DFT results

KMnF$_4$ (P2$_1$/c), element: K by r2SCAN+U -> mean binding energy of potassium in the compound 5.81 eV atom⁻¹, average voltage for full K extraction 5.81 V, relative volume increase over the lattice with all potassium extracted 51.7 %, decomposition energy after full potassium extraction (negative if stable) 43 meV atom⁻¹, V$_{avg}$ for complete K removal 5.81 V